| formula | space group | system | functional | remark | result |
|---|---|---|---|---|---|
| m-hafnium oxide | - | C_O, in its lowest form at each charge | r2SCAN meta-GGA | not checked against measurements | (3+/1+) defect level above the top of the valence band 2.06 eV; linear pressure coefficient of ε(+3/+1) − E_VBM 13 meV/GPa; ∂(E_CBM − ε(+3/+1))/∂P -8 meV/GPa |
| indium gallium zinc oxide | R3m, #160 | Re_Ga | r²SCAN with HSE06 band edges | spin-orbit coupling matters here, and is left out; less sure for a partly filled d or f shell; an unsure finite-size correction; the host's gap may be too narrow | (4+/3+) defect level above the top of the valence band 0.64 eV; (4+/3+) defect level below the bottom of the conduction band 2.39 eV; (3+/2+) defect level above the top of the valence band 1.16 eV; (3+/2+) defect level below the bottom of the conduction band 1.87 eV |
| corundum (alumina) | - | Mo_i | DD-RSH-CAM | a lower state may be missing; less sure for a partly filled d or f shell; an unsure finite-size correction; the carriers may be the host's own; a charge may not be stable; the host's gap may be too wide; the guest may have taken a host atom's site; this method missed its lab check | (6+/5+) defect level above the top of the valence band 1.33 eV; (6+/5+) defect level below the bottom of the conduction band 8.65 eV |
| cubic Sc2O3 | Ia-3 | interstitial P | r²SCAN with HSE06 band edges | a lower state may be missing; the guest may have taken a host atom's site; the host's gap may be too narrow | (1-/3-) defect level above the top of the valence band 4.55 eV; (1-/3-) defect level below the bottom of the conduction band 1.14 eV |
| Nb-doped 2H-MoS2 monolayer (free-standing) with Nb replacing Mo and a neighbouring adsorbed H atom | - | - | HSE06 hybrid DFT | depends on the cell's size; the same atoms are lower as another defect; such values missed their lab check | (1+/0) defect level above the top of the valence band -0.22 eV; (1+/0) defect level below the bottom of the conduction band 2.44 eV; ε(+1/0) − E_vac -6.59 eV |
| ferroelectric lithium niobate | - | In_Nb | r²SCAN with HSE06 band edges | an unsure finite-size correction; the carriers may be the host's own; a charge may not be stable; the host's gap is unsure; the carriers probably lie mostly on the host's atoms | (4+/3+) defect level above the top of the valence band 0.82 eV; (4+/3+) defect level below the bottom of the conduction band 4.21 eV |
| 2H-tungsten disulfide | P63/mmc, #194 | P_i | HSE06 hybrid DFT | a lower state may be missing; this method missed its lab check | (0/1-) defect level above the top of the valence band 0.15 eV; (0/1-) defect level below the bottom of the conduction band 1.44 eV |
| gallium arsenide | - | Ti_i | r²SCAN with HSE06 band edges | a lower state may be missing; spin-orbit coupling matters here, and is left out; less sure for a partly filled d or f shell | (2+/1+) defect level above the top of the valence band 0.44 eV; (2+/1+) defect level below the bottom of the conduction band 0.92 eV |
| 2H-molybdenum ditelluride | P63/mmc, #194 | Sb_Mo | DD-RSH-CAM | a charge may not be stable; this method missed its lab check | (1-/2-) defect level above the top of the valence band 0.93 eV; (1-/2-) defect level below the bottom of the conduction band 0.21 eV |
| added Zn atom in a-SiO2 | - | mean over cells' lowest sites | PBEsol on r²SCAN geometries | not checked against measurements; a learned potential made the glass | (2+/0) defect level above the top of the valence band 2.13 eV |
| HfSiO4 | I41/amd | Ru on Hf's site | HSE06 hybrid DFT | less sure for a partly filled d or f shell; the host's gap may be too narrow | (2+/1+) defect level above the top of the valence band 0.39 eV; (2+/1+) defect level below the bottom of the conduction band 6.82 eV; (1+/0) defect level above the top of the valence band 1.39 eV; (1+/0) defect level below the bottom of the conduction band 5.83 eV; (0/1-) defect level above the top of the valence band 2.88 eV; (0/1-) defect level below the bottom of the conduction band 4.33 eV |
| 4H-SiC | P63mc | Ca on Si's site, on the quasi-cubic site of Si, net spin 1 μB at charge +1 and 2 μB at charge 0 | r2SCAN meta-GGA | the spin is unsure; may be a broken-symmetry spin state; this method missed its lab check | (1+/0) defect level above the top of the valence band 0.24 eV; (1+/0) defect level below the bottom of the conduction band 2.36 eV |
| YAG (YAG) | Ia-3d, #230 | Sn_Al, on the 16a site with 6 O neighbours at a mean 1.92 Å | DD-RSH-CAM | the host's gap may be too wide; this method missed its lab check | (1+/1-) defect level above the top of the valence band 6.81 eV; (1+/1-) defect level below the bottom of the conduction band 1.28 eV |
| silicon | - | As_i, net spin 1 μB at charge 0 and 0 μB at charge -1 | HISS | this method missed its lab check | (0/1-) defect level above the top of the valence band 1.03 eV; (0/1-) defect level below the bottom of the conduction band 0.39 eV |
| oxygen interstitial (O_i) in amorphous Ga-Zn oxide with Ga:Zn = 2:1 | - | at a site where it rests at charge 0 as a peroxide ion, with O bonded to Ga at 1.85 Å, Ga at 1.97 Å, and O bonded to Zn at 2.03 Å, Ga at 2.13 Å | r2SCAN meta-GGA | a learned potential made the glass; not checked against measurements, and a related check on crystals missed; one site in one model | (0/2-) defect level above the top of the valence band 0.39 eV |
| interstitial Se inside the layer in free-standing monolayer WSe2 (2H) under 4% biaxial tension | - | - | rev-vdW-DF2 | the same atoms are lower as another defect; such values missed their lab check | (1+/0) defect level above the top of the valence band 0.54 eV; (1+/0) defect level below the bottom of the conduction band 0.55 eV; ε(+1/0) − E_vac -4.88 eV |
| Si on an outer site of N in free-standing monolayer WSi2N4 | - | - | HSE06 hybrid DFT | a shallow level, mostly set by the cell's size; depends on the cell's size; such values missed their lab check | (0/1-) defect level above the top of the valence band 0.45 eV; (0/1-) defect level below the bottom of the conduction band 2.19 eV; ε(0/-1) − E_vac -5.04 eV |
| InAl7N8 | Cm, #8 | Be_In, an ordered alloy | DD-RSH-CAM | a lower state may be missing; this method missed its lab check | (3+/0) defect level above the top of the valence band 0.54 eV; (3+/0) defect level below the bottom of the conduction band 4.69 eV; (0/1-) defect level above the top of the valence band 1.72 eV; (0/1-) defect level below the bottom of the conduction band 3.51 eV |
| β-silicon nitride | - | Rh_Si | G0W0 from r²SCAN + r²SCAN relaxation energies | less sure for a partly filled d or f shell; the host's gap may be too narrow; not converged with the cell's size; not checked against measurements | (1+/0) defect level above the top of the valence band 1.50 eV |
| YAl3N4 | Cm | C on N's site, an ordered alloy, on the 2a site with 2 Al + 2 Y neighbours at a mean 1.99 Å | r²SCAN with HSE06 band edges | an unsure finite-size correction; the host's gap may be too narrow; this method missed its lab check | (3+/2+) defect level above the top of the valence band 1.20 eV; (3+/2+) defect level below the bottom of the conduction band 2.51 eV |
| H adatom on free-standing monolayer 2H-MoSe2 | - | - | dielectric-dependent range-separated hybrid r²SCAN | the same atoms are lower as another defect; such values missed their lab check | (1+/0) defect level above the top of the valence band 1.11 eV; (1+/0) defect level below the bottom of the conduction band 1.32 eV; ε(+1/0) − E_vac -4.87 eV; (0/1-) defect level above the top of the valence band 1.99 eV; (0/1-) defect level below the bottom of the conduction band 0.44 eV; ε(0/-1) − E_vac -3.99 eV |
| bixbyite yttrium oxide | - | Mg_Y, on the 24d site with 6 O neighbours at a mean 2.28 Å | r²SCAN with HSE06 band edges + a polaron self-interaction correction | a charge may not be stable; the host's gap may be too narrow; the carriers probably lie mostly on the host's atoms; this method missed its lab check | (0/1-) defect level above the top of the valence band 1.34 eV; (0/1-) defect level below the bottom of the conduction band 4.32 eV |
| A-lanthanum oxide | - | Cd_La | r²SCAN with HSE06 band edges | r2SCAN misplaces the host's 4f levels; the host's gap may be too narrow; the carriers probably lie mostly on the host's atoms; this method missed its lab check | (1+/1-) defect level above the top of the valence band 1.14 eV; (1+/1-) defect level below the bottom of the conduction band 4.14 eV; (1-/3-) defect level above the top of the valence band 4.29 eV; (1-/3-) defect level below the bottom of the conduction band 1.00 eV |
| GaAl7N8 | Cm, #8 | Na_Ga, an ordered alloy | DD-RSH-CAM | - | (1-/2-) defect level above the top of the valence band 2.51 eV; (1-/2-) defect level below the bottom of the conduction band 3.48 eV |